First-principles data

Crystal  System  Theory  Remark  Quadrupole coupling C_Q of ⁶⁷Zn [MHz]  Field-gradient asymmetry η
amorphous InGaZnO4 (a-InGaZnO4)  Zn atom (bonded to 4 O; 3.82 Å from the defect) at interstitial H (charge -1; as a hydroxyl; nearest metals Zn at 2.4 Å, Ga at 2.4 Å, Zn at 2.7 Å, In at 3.1 Å and In at 3.3 Å)  r2SCAN  such values missed their lab check; a learned potential made the glass; metals trap two of the electrons, and in HSE06 such forms are almost never as stable as charge +1; includes a lasting rearrangement of the glass  19.4  0.32